Q: What does HSE06 on r²SCAN geometries give for the nearest metal to an H on metal at an O vacancy holding one H (charge +1) in amorphous In-Ga-Zn oxide (In:Ga:Zn = 2:3:1) (remark: such values missed their lab check; a learned potential made the glass; some sites include a lasting rearrangement of the glass)?
A: The magnitude of the ⁷¹Ga quadrupole coupling constant C_Q, averaged over 6 sites where the metal is Ga is 19.8 MHz, the min abs(C_Q) of ⁷¹Ga for 6 sites with Ga as that atom is 14.5 MHz, the largest magnitude of the ⁷¹Ga quadrupole coupling constant C_Q over 6 sites where the metal is Ga is 28.8 MHz and the 1σ variability of the ⁷¹Ga QCC magnitude (C_Q) among 6 Ga sites is 5.8 MHz.

Task: estimate the optB88-vdW//rev-vdW-DF2 result for the elementary step CH2NH* + * → CH2* + NH* on Si-terminated CoSi2(111) (remark: the same calculation in rev-vdW-DF2 missed its lab check; the barrier may be too low, as DFT didn't follow the whole path).
Answer: activation barrier relative to the adsorbed reactant 1.10 eV and apparent activation energy relative to the gas-phase reactant -0.48 eV